{"formula": "Co₄Ni₃Pt", "sg": "Pmma", "xc": "r2SCAN meta-GGA", "mean atoms-in-molecules (AIM) basin volume for Co [Å3]": 10.4, "mean atoms-in-molecules (AIM) basin volume for Ni [Å3]": 10.9, "mean atoms-in-molecules (AIM) basin volume for Pt [Å3]": 16.8}
{"formula": "AmHO₁₂P₄", "sg": "P1̄", "xc": "r2SCAN meta-GGA", "P 3p orbital occupancy per atom": 1.0, "centre of gravity of the occupied P 3p states with respect to the top of the valence band [eV]": -7.44, "O 2p orbital occupancy per atom": 4.8, "centre of gravity of the occupied O 2p states with respect to the top of the valence band [eV]": -4.95}
{"formula": "Ir₆SiZn₅", "sg": "Immm", "xc": "r2SCAN meta-GGA", "calculated electronic band gap Eg with SOC included [eV]": 0.00}
{"formula": "cadmium thiogermanate (Cd₄GeS₆)", "sg": "Cc", "xc": "r2SCAN meta-GGA", "shortest Ge–S distance [Å]": 2.19, "shortest Cd–S distance [Å]": 2.54}